ZrGeSiO6 in P2
functional: PBEsol
ΔHf: -2.6 eV atom⁻¹

RuIrAgCu in P3m1
functional: LDA
remark: doubtful: it includes the strain energy of another functional's geometry
ΔHf: 0.2 eV atom⁻¹

cubic PbTiO3, initial space group: Pm-3m
functional: SCAN
remark: doubtful: it includes the strain energy of another functional's geometry
ΔHf: -2.6 eV atom⁻¹
expt.: PbTiO3 (P4mm): formation enthalpy = -1195 kJ/mol (298 K)

AgS in F-43m
functional: r2SCAN
remark: doubtful: it includes the strain energy of another functional's geometry
ΔHf: 0.1 eV atom⁻¹

MgHgZn3Te5 in R3m
functional: PBE
ΔHf: -0.5 eV atom⁻¹

NbSiC2 in P3m1
functional: SevenNet-0 (machine-learned potential)
ΔHf: -0.1 eV atom⁻¹

SnHfGe2 in R3m
functional: r2SCAN
ΔHf: 0.2 eV atom⁻¹

In4Ga4SSe7 in P3m1
functional: vdW-DF-cx
remark: doubtful: it includes the strain energy of another functional's geometry
ΔHf: -0.5 eV atom⁻¹

RbTaO3 in Amm2
functional: r2SCAN+D3(BJ)-ATM
ΔHf: -2.9 eV atom⁻¹

Sn3Si5 in P-43m
functional: PBE
ΔHf: 0.1 eV atom⁻¹

CaGa5 in F-43m
functional: PBE
ΔHf: -0.2 eV atom⁻¹

Mo3VS8 in P-6m2
functional: PBE
remark: doubtful: it includes the strain energy of another functional's geometry
ΔHf: -0.9 eV atom⁻¹

Hf3VSSe7, sheet
functional: BLYP
remark: doubtful: it includes the strain energy of another functional's geometry
ΔHf: -1.2 eV atom⁻¹

Cr2AlB2 in Cmmm
functional: PET-OMat-S (machine-learned potential)
ΔHf: -0.5 eV atom⁻¹

MnRhNiPb in F-43m
functional: PBEsol
ΔHf: 0.1 eV atom⁻¹

MgLi2P in Pnma
functional: PBEsol
ΔHf: -0.5 eV atom⁻¹

filled skutterudite BaFe4Sb12
functional: PBEsol
ΔHf: -0.3 eV atom⁻¹

PdNi3GeSi3 in Pm
functional: PET-OMat-S (machine-learned potential)
ΔHf: -0.4 eV atom⁻¹

Li2InGaO4 in C2/m
functional: PBEsol
ΔHf: -1.9 eV atom⁻¹

Ti3WSi4 in Pm
functional: PBEsol
ΔHf: -0.6 eV atom⁻¹

Ga2NP in R3m
functional: PBE
ΔHf: -0.3 eV atom⁻¹

MoReSe4 in P-6m2
functional: LDA
remark: doubtful: it includes the strain energy of another functional's geometry
ΔHf: -0.4 eV atom⁻¹

Bi2RuAlO6 in P4/mmm
functional: PBE
ΔHf: -1.3 eV atom⁻¹

AlInCu2 in P2/m
functional: PBE
ΔHf: 0.1 eV atom⁻¹

L12 ZnPt3
functional: PBEsol
remark: doubtful: it includes the strain energy of another functional's geometry
ΔHf: -0.3 eV atom⁻¹

Ti4S6TeSe in Pm
functional: PBE+D3(BJ)
ΔHf: -1.3 eV atom⁻¹

Ta3CN2 in Amm2
functional: MACE-MPA-0 (machine-learned potential)
ΔHf: -0.8 eV atom⁻¹

K2FCl in P4/mmm
functional: LDA
ΔHf: -2.4 eV atom⁻¹

KLaHfSnO6 in F-43m
functional: MACE-MPA-0 (machine-learned potential)
ΔHf: -2.8 eV atom⁻¹

Zr4Ni4GeSi3 in Pm
functional: MACE-MPA-0 (machine-learned potential)
ΔHf: -0.9 eV atom⁻¹

MgHgF4 in Cmmm
functional: PBE
ΔHf: -2.4 eV atom⁻¹

ScMn3B4O12 in R32
functional: PBE+U
ΔHf: -2.6 eV atom⁻¹